Simulation summary

Calculations on triclinic AlAg2TeSe4 (space group P1, triclinic) with r2SCAN+rVV10 yield an elastic constant (C44) of 22.9 GPa, an elastic constant (C55) of 14.5 GPa, an elastic constant (C66) of 12.2 GPa, an elastic constant (C14) of 6.7 GPa, an elastic constant (C15) of 5.6 GPa and an elastic constant (C16) of 8.4 GPa.